Calculated properties

We ran r²SCAN on RbLiO2 (C2/m) and found that its formation energy is -1.36 eV/atom. When LaMoGa (Pnma, #62) is calculated with r²SCAN, the magnetic moment is 0.00 μB/atom. We ran r2SCAN+rVV10 on CsPbVSe4 (P213, #198) (non-spin-polarized) and found that its theoretical least direct gap is 1.50 eV. We ran r²SCAN on VO (Pmmn) and found that its theoretical least direct gap is 1.91 eV. We ran GGA-PBEsol on Ti3Fe2Rh3Sn3 (P3m1, #156) and found that its magnetic moment is 0.00 μB/atom. We ran r²SCAN on Fe3Al2Si (P-3m1, #164) and found that its formation energy is -0.20 eV/atom. When LaVP2 (P4/nmm, #129) is calculated with r2SCAN+rVV10, the volume is 21.3 Å³/atom. When AcFeNi2 (R-3m, #166) is calculated with GGA-PBEsol, the magnetic moment is 0.00 μB/atom. We ran HSE on Ag2TeO3 (P21/c) and found that its magnetic moment is 0.00 μB/atom. We ran r2SCAN+rVV10 on NiSc2Se5 (P-6m2, #187) and found that its magnetic moment is 0.00 μB/atom. When Zn2AlO2(AsO4) (P21/m, #11) is calculated with r2SCAN+rVV10, the density is 5.29 g/cm³, the energy above competing phases is 55 meV/atom and the cohesive energy is 4.72 eV/atom. When ScBi (scandium bismuthide) (P63/mmc, #194) is calculated with r2SCAN+rVV10, the formation energy is -0.86 eV/atom.